According to LAK, PbSi2C3 in P3m1 has a volume of 13 Å³ per atom.